{"compound": "reaction of adsorbed MoO₂Br₂ with adsorbed Zn to give adsorbed MoO₂Br and adsorbed ZnBr on Mo(110) pre-covered with 14.3 Zn atoms per nm²", "system": "cell cross-section 1.12 nm^2", "method": "harmonic transition-state theory on rev-vdW-DF2", "remark": "this method missed its lab check on clean surfaces' barriers; the barrier may be too low, as DFT didn't follow the whole path; DFT didn't follow the whole path; may be too fast, as any rise to the separated fragments isn't counted", "log₁₀(k_1/s⁻¹), forward step, per site with θ = 1 for each adsorbed reactant, T = 200 °C": 8.9, "log₁₀(k_1/s⁻¹), forward step, per site with θ = 1 for each adsorbed reactant, T = 300 °C": 9.6, "log₁₀(k_1/s⁻¹), forward step, per site with θ = 1 for each adsorbed reactant, T = 400 °C": 10.1}
{"compound": "BOC(CF₃)(CHC(CF₃)(O))* → hfac* + B* on the Ru(0001) surface", "system": "hfac: hexafluoroacetylacetonate", "method": "harmonic transition-state theory on optB88-vdW//rev-vdW-DF2", "remark": "the same calculation in rev-vdW-DF2 missed its lab check on barriers; the barrier may be too low, as DFT didn't follow the whole path", "log10(k_f/s⁻¹) at 200 °C": 0.4, "log10(k_f/s⁻¹) at 300 °C": 2.5, "log10(k_f/s⁻¹) at 400 °C": 4.1, "log10 of the reverse rate constant in s⁻¹ at 300 °C, per site at unit coverages": 6.8}
{"compound": "the reaction CH2C(C)OH* → CHC(C)OH* + H* on Rh(211)", "method": "harmonic transition-state theory on RPBE//rev-vdW-DF2", "log10(k_f/s⁻¹) at 200 °C": 10.9, "log10(k_f/s⁻¹) at 300 °C": 11.2, "log10(k_f/s⁻¹) at 400 °C": 11.5, "log10 of the reverse rate constant in s⁻¹ at 300 °C, per site at unit coverages": 6.7}
{"compound": "NH₂ dissociation to NH + H on Ir(111) with 7.8 preadsorbed NH per nm²", "system": "cell cross-section 1.03 nm^2", "method": "harmonic transition-state theory on RPBE//rev-vdW-DF2", "remark": "the barrier may be far too high, as the path may not begin at the reactant's lowest pose; the layer rearranges into a higher form than its reference, and a lower one may exist; the barrier may be too low, as DFT didn't follow the whole path", "log10(k_f/s⁻¹) at 200 °C": -5.2, "log10(k_f/s⁻¹) at 300 °C": -2.1, "log10(k_f/s⁻¹) at 400 °C": 0.1, "log10 of the reverse rate constant in s⁻¹ at 300 °C, per site at unit coverages": 4.4}